| Compound | System | Functional | Remark | Drude optical mass parallel to a for the undoped host bands rigidly filled with the same number of conduction electrons [m0] | Optical (conductivity) effective mass of electrons in the b direction (undoped host, RBA, same carrier density) [m0] | Optical effective mass along the c axis (undoped host, rigid bands, same electron concentration) [m0] |
|---|---|---|---|---|---|---|
| Ga-doped MgZnO2 (Pmc2₁) with 3.12% of the Zn sites replaced by Ga (6.6×10²⁰ cm⁻³) | ordered-alloy model without spin-orbit coupling, periodic arrangement of neutral dopant atoms, undoped bulk r2SCAN cell dimensions | DFT (r2SCAN) | the same calculation in HSE06 missed its lab check | 0.429 | 0.448 | 0.439 |